Computed values

Li2MgTiO4 [C2, No. 5] / r²SCAN / formation energy: -2.86 eV/atom
CsY3S4 [R-3m, No. 166] / r²SCAN / formation energy: -2.19 eV/atom
SbAsS3 [Pna21, No. 33] / r2SCAN+D4 / formation energy: -0.21 eV/atom
MgWC2 [R-3m, No. 166] / r²SCAN / formation energy: 0.24 eV/atom
Cs2Pd3Bi3 [P-6m2, No. 187] / r2SCAN+rVV10 / formation energy: -0.36 eV/atom
GaGeO2(PO4) [P1, No. 1] / r2SCAN+rVV10 / formation energy: -2.11 eV/atom
CaLu2Te2Br4 [C2/m, No. 12] / r2SCAN+rVV10 / formation energy: -1.92 eV/atom
K2BaSbH [P4/mmm, No. 123] / r2SCAN+rVV10 / formation energy: -0.73 eV/atom
Sr2Hf(CN2)4 [C2/m, No. 12] / r²SCAN / formation energy: -0.82 eV/atom
La2Rh3Cd [P-3m1, No. 164] / GGA-PBE / formation energy: -0.52 eV/atom
K2Li2SrP2 [R-3m] / r2SCAN+rVV10 / formation energy: -0.74 eV/atom
Lu2ZrSb2 [Pnma] / r2SCAN+rVV10 / formation energy: -0.88 eV/atom
LaBeSiH [P4/nmm, No. 129] / r²SCAN / formation energy: -0.58 eV/atom
Tl2CoPt3Se6 [P-3m1, No. 164] / r²SCAN / formation energy: -0.46 eV/atom
ScZnGa2 [P4/mmm, No. 123] / r²SCAN / formation energy: -0.50 eV/atom
Cs6AuPb8 [R-3] / r²SCAN / formation energy: -0.32 eV/atom
germanium difluoride [P212121, No. 19] / rev-vdW-DF2 / formation energy: -2.17 eV/atom; vs experiment: formation enthalpy = -157.3 kcal/mol (single crystal, 298 K, fluorine bomb calorimetry)
BaMgSbAs [Imm2, No. 44] / r2SCAN+rVV10 / formation energy: -1.05 eV/atom
orthorhombic mercury(II) oxide / r²SCAN / formation energy: -0.36 eV/atom; vs experiment: formation enthalpy = -90.71 kJ/mol, or -0.4701 eV/atom (red, 298 K)
niobium oxyphosphate [P4mm, No. 99] / r²SCAN / formation energy: -2.68 eV/atom
V2BeC2 [R-3m, No. 166] / r²SCAN / formation energy: -0.49 eV/atom
Cs3PtAu2 [P63/mmc, No. 194] / r2SCAN+rVV10 / formation energy: -0.26 eV/atom
Rb2LiCl3 [P4/nmm] / r2SCAN+rVV10 / formation energy: -2.16 eV/atom
LiCdZn [Pnma] / r²SCAN / formation energy: -0.17 eV/atom